PBEsol ΔSCF on r2SCAN+rVV10 geometries run on clean MgO(100), C atom (bonded to 3 H and C) of intact adsorbed EtOH, surface concentration Γ = 0.71 nm⁻² (remark: not checked against measurements) finished: core-level C 1s binding-energy shift (relative to C bonded to 3 H and C in gaseous EtOH) = -0.85 eV